| Compound | Space group | Theory | Result |
|---|---|---|---|
| Pb3BaS4 | No. 221 | DFT-HSE06 | calculated minimum direct band gap 1.08 eV |
| GaGe2Br4F3 | No. 187 | DFT-HSE06 | calculated minimum direct band gap 0.61 eV |
| Nb2ScO2N3 | No. 63 | DFT-HSE06 | calculated minimum direct band gap 2.13 eV |
| P2TeO7 | P-1 | rev-vdW-DF2 | calculated minimum direct band gap 3.82 eV |
| Rb2NaBiF6 | Fm-3m | DFT-HSE06 | calculated minimum direct band gap 6.45 eV; mass per unit volume 4.59 g/cc; decomposition energy ΔE_d (compound minus competing phases) 11 meV/atom |
| NbS2ICl | No. 2 | DFT-HSE06 | calculated minimum direct band gap 2.48 eV |
| Cs2HF | P4/mmm | DFT-r2SCAN | calculated minimum direct band gap 3.36 eV |
| LiAlTe2O6 | No. 156 | DFT-HSE06 | calculated minimum direct band gap 5.63 eV |